Calculated properties

Ta incorporated on the Hf sublattice in Hf2NbC3 [No. 164] (1 of 8 replaced) was studied in vdW-DF-cx (remark: doubtful: it includes the strain energy of another functional's geometry), where its substitution energy equals 0.57 eV.
Within SevenNet-l3i5 (machine-learned potential), the (0 1 0) face of ordered Hf0.5Zr1.5S3 [No. 12] (10.7-Å-thick slab) is found to have a surface energy of 0.47 J/m².